- Cl-terminated Si(100)-(2×1) (one Cl per dimer atom), etch step (*Si)2(*SiCl)Si• + PF5(g) → (*Si)2(*SiCl)SiF + PF4(g) (the dangling bond taking F from PF5), 1.18 nm² cell: r2SCAN+rVV10 (remark: its k-points omit Γ, so the gap may be too wide) energy of the highest occupied state of the initial slab, referenced to vacuum -6.07 eV, vacuum-aligned LUMO level of the starting slab -4.94 eV, E_HOMO − E_vac of the slab (after the step, any gaseous product desorbed) -6.27 eV
- α-cristobalite SiO2(101) surface with 4.9 single silanol groups/nm², reaction O-Si(SiCl3)Cl2* + H2O → O-SiCl2(OH)* + SiHCl3 (co-reactant's ligand exchange; following O-H* + Si2Cl6 → O-Si(SiCl3)Cl2* + HCl; the grafted Si is bonded to one O of the surface; SiCl3 = trichlorosilyl), 1.63 nm² cell: r2SCAN+rVV10 (remark: other bonds change too) energy of the slab's highest occupied state with respect to vacuum after reaction and desorption of any gaseous byproduct -7.74 eV, post-reaction slab LUMO (vs. vacuum, any volatile product removed) -1.18 eV, outward dipole moment change Δμ per cell after the reaction step, relative to the surface before it, excluding any gas-phase product 0.43 e Å
- (0001)-oriented beta-Si3N4 with surface concentrations of 6.0 NH2/nm2 and 6.0 NH/nm2, reaction N-SiH(NH2)2* + NH3 → N-Si(NH2)3* + H2 (co-reactant's ligand exchange; following N-H* + SiH2Cl2 → N-SiH2Cl* + HCl and then N-SiH2Cl* + NH3 → N-SiH2(NH2)* + HCl and then N-SiH2(NH2)* + NH3 → N-SiH(NH2)2* + H2; the grafted Si is bonded to one NH of the surface), 1.50 nm² cell: r2SCAN+rVV10 energy of the slab's highest occupied state with respect to vacuum after reaction and desorption of any gaseous byproduct -4.41 eV, post-reaction slab LUMO (vs. vacuum, any volatile product removed) -0.74 eV, outward dipole moment change Δμ per cell after the reaction step, relative to the surface before it, excluding any gas-phase product 0.14 e Å
- H-terminated Si(001)-(2×1), reaction GaCH3(g) + H* → GaH(CH3)* (insertion in a surface bond) at a surface Ge atom next to Ge, 2.36 nm² cell: r2SCAN+rVV10 (remark: its k-points omit Γ, so the gap may be too wide) energy of the slab's highest occupied state with respect to vacuum prior to reaction -5.38 eV, E_LUMO − E_vac of the slab before reaction -3.39 eV
- hydroxylated α-Al2O3(0001) (15.3 bridging OH nm⁻²), reaction O-H* + (O)2Zr(NMe2)2* → (O)3Zr(NMe2)* + HNMe2 (later ligand exchange; following O-H* + Zr(NMe2)4 → O-Zr(NMe2)3* + HNMe2 and then O-H* + O-Zr(NMe2)3* → (O)2Zr(NMe2)2* + HNMe2; the grafted Zr is bonded to two O and one OH of the surface), 1.37 nm² cell: r2SCAN+rVV10 energy of the slab's highest occupied state with respect to vacuum after reaction and desorption of any gaseous byproduct -4.67 eV, post-reaction slab LUMO (vs. vacuum, any volatile product removed) -0.81 eV, outward dipole moment change Δμ per cell after the reaction step, relative to the surface before it, excluding any gas-phase product -0.02 e Å
- Ge(111) with a monolayer of H (one on each outermost Ge atom), etch step (*Ge)3Ge(OCH3) + H2O(g) → (*Ge)2Ge(OCH3)(OH) + *GeH (H2O breaking the Ge-Ge back bond), 1.25 nm² cell: r2SCAN+rVV10 (remark: its k-points omit Γ, so the gap may be too wide) energy of the highest occupied state of the initial slab, referenced to vacuum -4.68 eV, vacuum-aligned LUMO level of the starting slab -3.19 eV
- (-111) surface of monoclinic ZrO2, hydroxylated with 2.3 terminal and 2.3 bridging OH plus 2.3 H2O per nm², reaction O-H* + Si2Cl6 → O-Si(SiCl3)Cl2* + HCl (first ligand exchange; SiCl3 = trichlorosilyl), 1.33 nm² cell: r2SCAN+rVV10 (remark: other bonds change too) energy of the slab's highest occupied state with respect to vacuum after reaction and desorption of any gaseous byproduct -6.84 eV, post-reaction slab LUMO (vs. vacuum, any volatile product removed) -2.40 eV, outward dipole moment change Δμ per cell after the reaction step, relative to the surface before it, excluding any gas-phase product -0.15 e Å